Formula & Case & Method & Remark & Energy change on passivation, atoms exchanged with F$_{2}$ molecules, Fermi level at midgap of amorphous InGaZnO$_{4}$ (negative if exothermic) [eV] & Reaction energy of passivation by HF with release of 1/2 H$_{2}$, Fermi level at midgap of amorphous InGaZnO$_{4}$ (negative = exothermic) [eV] \\
\hline
V_O with added F near the a-SiO$_{2}$/a-InGaZnO$_{4}$ interface (model 2) & 0.5 Å from interface 2 on the amorphous SiO$_{2}$ side & HISS & one site in one model; includes a wider rearrangement of the stack; not checked against measurements & -4.35 & -1.31 \\